Calculated properties

α-cristobalite SiO2(101) with 4.9 NH2 per nm², C atom (in C9H24HfN3; bonded to 3 H and N; one of 3 alike) of the adsorbed product of the step N-H* + Hf(NEtMe)4 → N-Hf(NEtMe)3* + HNEtMe, coverage 0.61 per nm² by PBEsol ΔSCF on r²SCAN+rVV10 geometries (remark: its lab check passed, but had no case like this; one of several forms of this termination; the surface is metastable, as it has a lower form; the product may have lower forms) => E$_B$(C 1s) (adsorbate-free surface E$_{vac}$ = 0, calibrated to one experimental line) 289.74 eV